DD-PBE0 on HSE06 geometries predicts that Fe$_{Si}$ in diamond cubic elemental silicon (Fd-3m) (charge -1, spin 5/2, about Td symmetry, nucleus: Fe with 4 Si at 2.39 Å, part of the defect and with the most spin) has a net unpaired spin inside the atomic Voronoi polyhedron of 3.589 electrons.
PBEsol on HSE06 geometries gives H$_{i}$–Si$_{C}$ in 4H-carborundum (P6$_3$mc) (4H polytype, charge 0, spin 1/2, on the hexagonal site of C, about Cs symmetry, nucleus: Si with 3 C at 1.85 to 1.88 Å and 1 Si at 2.19 Å, 3.81 Å from the atom with the most spin) (remark: this charge is never the stable one) a net unpaired spin inside the atomic Voronoi polyhedron of 0.127 electrons.
DD-PBE0 on HSE06 geometries gives Cu$_{i}$–B$_{Si}$ in low quartz (silicon(IV) oxide) (charge +1, spin 1/2, about C1 symmetry, nucleus: Si with 4 O at 1.58 to 1.65 Å, 2.78 Å from the atom with the most spin) a net unpaired spin inside the atomic Voronoi polyhedron of 0.001 electrons.
r²SCAN on HSE06 geometries predicts that C on Si's site next to a vacancy of Si in beta-Si3N4 (P63/m) (charge 0, spin 1, about C1 symmetry, nucleus: Si with 4 N at 1.72 to 1.74 Å, 1.72 Å from the atom with the most spin) (remark: the ground state is unsure) has a net unpaired spin inside the atomic Voronoi polyhedron of 0.000 electrons.
DD-PBE0 on HSE06 geometries predicts that Co$_{Hf}$ in monoclinic hafnium(IV) oxide (P2$_1$/c) (charge +2, spin 3/2, about C1 symmetry, nucleus: Co with 6 O at 1.84 to 1.97 Å, part of the defect and with the most spin) (remark: a lower, rearranged state exists; the ground state is unsure) has a net unpaired spin inside the atomic Voronoi polyhedron of 1.055 electrons.